| formula | space group | system | functional | mean electron mass [electron masses] |
|---|---|---|---|---|
| SnSi6Ge7 | R3 | +0.8% biaxial strain in the (0001) plane | SCAN | 0.14 |
| monoclinic ZnCd2BeSe4 | Pm, #6 | - | revPBE | 0.11 |
| tetragonal ordered Ge0.5Si0.5O2 | I4_1md, #109 | +0.5% uniaxial strain along [110] | revPBE+D3(BJ) | 0.33 |
| orthorhombic lanthanum aluminate | Imma, #74 | - | PBE+D3 | 0.67 |